Crystal, System, Method, Remark, Vibrational zero-point term in the energy of co-adsorption of both unreacted molecules [eV]
"OH-terminated SiO2(101) (α-cristobalite, single silanols, 4.9 OH nm⁻²)", "etch step (*O)SiF2(CH3) + HF(g) + NH3(g) → *OH + NH3(g) + SiF3(CH3)(g) (HF breaking the last Si-O back bond, with NH3 as the proton's relay), simulation box with 1.63 nm² in-plane area", r²SCAN+rVV10, a proton is already shared or passed in the adsorbed state, 0.22
Al2O3(0001) (α phase) with a fluorinated surface of 5.1 terminal and 5.1 bridging F per square nanometre, "etch step *AlF2 + *O + HF(g) + HF(g) → *AlF2-F + *O-H + HF(g) (HF splitting its H-F bond over AlF2 and O, with a second HF as the proton's relay), simulation box with 1.37 nm² in-plane area", r²SCAN+rVV10, -, 0.15